Computed values

[r²SCAN] InTi₆Se (Pm3̄, No. 200): largest atomic moment = 0.48 μB, magnetisation = 0.36 T, size of the spin polarisation at Fermi level = 39 %, lead of parallel spins over the best other order = 6.1 meV per magnetic atom